Calculated properties

At the PET-OMat-S (machine-learned potential) level, Ta7Cr [C2/m] (remark: without LO-TO splitting) shows a highest-frequency Γ mode without LO–TO splitting of 203 cm^-1.